[HSE06 (relaxed in HSE06)] nitrogen incorporated in place of oxygen in an amorphous InGaZnO4 network quenched at 3 kelvin per picosecond, O site, originally CN = 3 with r(O–Ga) = 1.84, 1.86 Å and r(O–In) = 2.20 Å (remark: a learned potential made the glass; not checked against measurements, and a related check on crystals missed; one site in one model; includes a lasting rearrangement of the glass): trap depth Ec − Et (0/+) = 1.26 eV, trap level Et − Ev (-/+) = 1.51 eV, trap level Et − Ev (0/+) = 1.52 eV
[r2SCAN+rVV10] geminal-silanol-terminated α-quartz SiO2(0001) (9.7 OH nm⁻²), etch step (*O)2SiF2 + CF4(g) → (*O)SiF3 + *OCF3 (CF4 breaking the Si-O back bond), 1.44 nm² supercell (remark: charges from the smooth valence density): AIM atomic charge of the reacting O at the TS geometry = -1.51 e, AIM atomic charge of the reacting Si at the TS geometry = 3.28 e, AIM atomic charge of the reacting C at the TS geometry = 2.60 e, AIM atomic charge of the reacting F at the TS geometry = -0.85 e